According to HSE06, manganese at a substitutional site in diamond (C) (charge +1, spin 1, about C3v symmetry, nucleus: Mn with 12 C at 1.77 to 2.56 Å, part of the defect and with the most spin) (remark: not checked against measurements) has a ⁵⁵Mn quadrupole coupling constant C_Q of 1.05 MHz.

At the PBEsol on HSE06 geometries level, Si-site Mn (Mn_Si) in zinc-blende SiGe (an ordered alloy, charge 0, spin 3/2, about C3v symmetry, nucleus: Mn with 4 Ge at 2.45 to 2.51 Å, part of the defect and with the most spin) (remark: not checked against measurements; may be spin-contaminated; sensitive to the k-mesh; rough, as it's sensitive to the k-mesh) shows a ⁵⁵Mn quadrupole coupling constant C_Q of -51.8 MHz.

At the HSE06 level, Sn-site Mn (Mn_Sn) in rutile SnO2 (charge 0, spin 3/2, about D2h symmetry, nucleus: Mn with 6 O at 1.94 to 1.96 Å, part of the defect and with the most spin) (remark: not checked against measurements) shows a ⁵⁵Mn quadrupole coupling constant C_Q of -7.71 MHz and an asymmetry parameter η of 0.83.